O4 Sn1 Sr2 (Cmce, No. 64) by HSE06 → first-shell O bond distance (max.) 2.051 Å
SrO2 (Immm), +2% uniaxial strain along [100] by HSE06 → first-shell O bond distance (max.) 1.483 Å, average lateral strain -0.708 %
Bi4 O4 Se3 (Amm2, No. 38) by HSE06 → first-shell O bond distance (max.) 2.465 Å
Gd2Si2O7 (C2/m), +1.5% biaxial strain in the (100) plane by PBEsol → first-shell O bond distance (max.) 1.646 Å, ε_zz (z normal to the (100) plane) -1.316 %
ordered Hf₀.₅Zr₀.₅GeO₄ (Cm, No. 8), under 10 GPa by r2SCAN → first-shell O bond distance (max.) 2.154 Å, dilatation ΔV/V -4.631 %
ordered Mg₀.₇₅Zn₀.₂₅O (Cmmm, No. 65), -2% isotropic strain within the (001) plane by r2SCAN → first-shell O bond distance (max.) 2.124 Å, ε_zz (z normal to the (001) plane) 1.120 %
ordered PbHf₀.₅Ti₀.₅O₃ (Imm2, No. 44) by PBEsol → first-shell O bond distance (max.) 2.106 Å
Li2AlIrO4 (P2/m), -1% biaxial strain in the (100) plane by r2SCAN → first-shell O bond distance (max.) 2.267 Å, ε_zz (z normal to the (100) plane) 0.565 %
Bi1 O8 Sb3 (C2, No. 5), +3% isotropic strain within the (001) plane by r2SCAN → first-shell O bond distance (max.) 2.219 Å, ε_zz (z normal to the (001) plane) -2.295 %
orthorhombic tridymite (SiO₂) (C222₁, No. 20), under 1.5 GPa by HSE06 → first-shell O bond distance (max.) 1.611 Å, dilatation ΔV/V -6.918 %
ordered Mg₀.₅Zn₀.₅O (Cmmm, No. 65), -1.5% isotropic strain within the (001) plane by r2SCAN → first-shell O bond distance (max.) 2.005 Å, ε_zz (z normal to the (001) plane) 1.555 %
alpha-PbO2-type GeO₂ by r2SCAN → first-shell O bond distance (max.) 1.936 Å
sanmartinite (ZnWO₄), under uniaxial strain of +1% in the [010] direction by HSE06 → first-shell O bond distance (max.) 2.141 Å, average lateral strain -0.265 %
O4 Sn3 (P2₁/c, No. 14), +3.6% isotropic strain within the (100) plane by r²SCAN+rVV10 → first-shell O bond distance (max.) 2.135 Å, ε_zz (z normal to the (100) plane) -2.189 %
Bi4 O7 (P1̄, No. 2), +1% isotropic strain within the (001) plane by r2SCAN → first-shell O bond distance (max.) 2.659 Å
O2 Sn1 (Pbca, No. 61), +1.5% isotropic strain within the (001) plane by HSE06 (remark: doubtful: the result may have an error that comes from the set-up or the analysis) → first-shell O bond distance (max.) 2.574 Å
O3 Ti1 Zn1 (P1̄, No. 2), +1% isotropic strain within the (001) plane by r2SCAN → first-shell O bond distance (max.) 2.212 Å, ε_zz (z normal to the (001) plane) -1.109 %
ScSbO4 (Cmmm), -3% biaxial strain in the (010) plane by r2SCAN → first-shell O bond distance (max.) 2.175 Å, ε_zz (z normal to the (010) plane) 1.161 %
Ge2 N2 O1 (Cmc2₁, No. 36), under uniaxial strain of +2% in the [010] direction by r2SCAN → first-shell O bond distance (max.) 1.758 Å, average lateral strain -0.324 %
Bi1 La3 O12 Sc4 (P1, No. 1), +1% isotropic strain within the (001) plane by r2SCAN → first-shell O bond distance (max.) 2.470 Å, ε_zz (z normal to the (001) plane) -0.681 %
Ni1 O1 Zr3 (Cmcm, No. 63), -0.75% isotropic strain within the (010) plane by r2SCAN → first-shell O bond distance (max.) 2.295 Å, ε_zz (z normal to the (010) plane) 0.628 %
Cu1 Lu3 O6 (P1̄, No. 2), under uniaxial strain of +2% in the [100] direction by HSE06 → first-shell O bond distance (max.) 2.252 Å, average lateral strain -0.625 %
N1 Na1 O2 (Imm2, No. 44), under 5 GPa by PBEsol → first-shell O bond distance (max.) 1.264 Å, dilatation ΔV/V -13.07 %
monoclinic Sc₂O₃, under uniaxial strain of +0.75% in the [001] direction by r2SCAN → first-shell O bond distance (max.) 2.535 Å, average lateral strain -0.197 %
monoclinic Ag₂CO₃, +1.5% isotropic strain within the (010) plane by r2SCAN → first-shell O bond distance (max.) 1.299 Å, ε_zz (z normal to the (010) plane) -1.241 %
monoclinic Ba₂BiTaO₆, under uniaxial strain of +1% in the [001] direction by r2SCAN → first-shell O bond distance (max.) 1.999 Å, average lateral strain -0.328 %
CuNbO3 (C2/m), +1.5% biaxial strain in the (100) plane by r2SCAN → first-shell O bond distance (max.) 2.066 Å, ε_zz (z normal to the (100) plane) -0.605 %
Ba4P2O (Cmce), -0.5% biaxial strain in the (001) plane by r2SCAN → first-shell O bond distance (max.) 2.959 Å, ε_zz (z normal to the (001) plane) 0.472 %
Rh2O3(II)-type In₂O₃ by r2SCAN → first-shell O bond distance (max.) 2.298 Å
Tl2O2ClI (Pmm2), +3.6% biaxial strain in the (001) plane by r²SCAN+D3(BJ) → first-shell O bond distance (max.) 2.397 Å, ε_zz (z normal to the (001) plane) -3.839 %
monoclinic AlNbO₄, +2% isotropic strain within the (001) plane by r2SCAN → first-shell O bond distance (max.) 2.193 Å, ε_zz (z normal to the (001) plane) -1.127 %
ferroelectric orthorhombic HfO₂, under uniaxial strain of +0.5% in the [100] direction by r2SCAN → first-shell O bond distance (max.) 2.256 Å, average lateral strain -0.115 %